DFT results

[transition-state theory on HSE06-D3(BJ)//r2SCAN+rVV10] otherwise H-covered Ge(001)-2×1, reaction SiHCl3(g) → SiHCl2* + Cl* (dissociative adsorption) at the two atoms of one dimer (bare Ge and bare Ge), 2.56 nm² cell (remark: r2SCAN+rVV10 missed its lab check on barriers): log10 of the rate of crossing the barrier in s⁻¹ (from the gas at 1 Torr, per free site, 300 °C) = 1.7, log10 of the rate of crossing the barrier in s⁻¹ (from the gas at 1 Torr, per free site, 400 °C) = 1.6, log10 of the rate of crossing the barrier in s⁻¹ (from the gas at 1 Torr, per free site, 500 °C) = 1.6, log10 of the rate constant of crossing the barrier in s⁻¹ (from the adsorbed state, 300 °C) = 8.6, log10 of the rate constant of crossing the barrier in s⁻¹ (from the adsorbed state, 400 °C) = 9.0, log10 of the rate constant of crossing the barrier in s⁻¹ (from the adsorbed state, 500 °C) = 9.4
[r2SCAN on r2SCAN+rVV10 geometries] SiO2(101) (α-cristobalite, single SiOH: 4.9 nm⁻²), C atom (in CH4GaO; bonded to 3 H and Ga) of the adsorbed product of the step O-GaMe2* + H2O → O-GaMe(OH)* + CH4 (earlier: GaMe3 binds at O-H and loses Me as CH4), 0.61 nm⁻² coverage (remark: the product may have lower forms): Bader charge of C (ground state) = -0.42 e, Bader charge of C (with the core hole, counting its charge) = -1.22 e, adsorbate's gain of Bader electrons with the core hole (which overstates the charge transfer) = 0.14
[r2SCAN+rVV10] a free-standing (101) film of 8 cation layers cut from polar orthorhombic (Pca21) ZrO2, polar axis c, with 3 HCl taken up on each face per 37 Å² cell (remark: not checked against measurements; it may have no barrier to the lower form; only metastable): mean cation Bader charge in cation layer 1 (counted from the polarization's positive face) = 2.60 e, mean cation Bader charge in cation layer 2 (counted from the polarization's positive face) = 2.65 e, mean cation Bader charge in cation layer 3 (counted from the polarization's positive face) = 2.67 e, mean cation Bader charge in cation layer 4 (counted from the polarization's positive face) = 2.68 e, mean cation Bader charge in cation layer 5 (counted from the polarization's positive face) = 2.69 e, mean cation Bader charge in cation layer 6 (counted from the polarization's positive face) = 2.68 e
[PBEsol ΔSCF on r2SCAN+rVV10 geometries] bare C54-phase TiSi2(001), surface Ti atom (bonded to 8 Si, and to Cl of the adsorbate; 0.1 Å above the adsorbate-free surface's top heavy atom; one of 2 alike) beside reacted SiH2Cl2 (split into SiH2 (on Si and Ti) and 2 × Cl (on Ti)), 0.64 nm⁻² coverage (remark: its lab check passed, but had no case like this; the thin slab distorts; the surface is metastable, as it has a lower form; its calibration, in a metal, may not carry over; other products may be lower): core-level Ti 2p3/2 binding energy (from the Fermi level, calibrated to one measured line) = 454.17 eV